Computed values

amorphous HfO$_{2}$ surface bearing 6.7 OH groups per nm², reaction O-H* + Hf(NMe2)4 → O-Hf(NMe2)3* + HNMe2 (Hf(NMe2)4 = tetrakis(dimethylamido)hafnium) at a full inhibitor layer of dichlorodimethylsilane (bound by SiMe2Cl2 + H* → SiC2H6Cl* + HCl; 3.3 per nm²), less one molecule per cell,, 1.19 nm² cell, gas at 10 Pa
functional: transition-state theory on optB88-vdW//r2SCAN+rVV10
remark: not checked against measurements; one patch of a glass that a learned potential made; the top may be a constrained point on the way into the layer; with estimated vibrations
common logarithm of the net per-site reaction rate in s⁻¹ at 150 °C, competition from other reactions ignored: -1.5
common logarithm of the net per-site reaction rate in s⁻¹ at 250 °C, competition from other reactions ignored: -2.5
common logarithm of the net per-site reaction rate in s⁻¹ at 350 °C, competition from other reactions ignored: -3.1